Within RPBE//rev-vdW-DF2, the reaction Ru(CH2CHCHCH2)(PhEt)* → Ru(CH2CHCCH2)(PhEt)* + H* on Ru(10-15) precovered with 1.2 PhEt per nm² (1.69 nm² cell, PhEt: ethylbenzene) (remark: it binds differently on the clean surface) is found to have a transition-state energy relative to that on the clean surface, both referenced to the gas phase of 0.01 eV.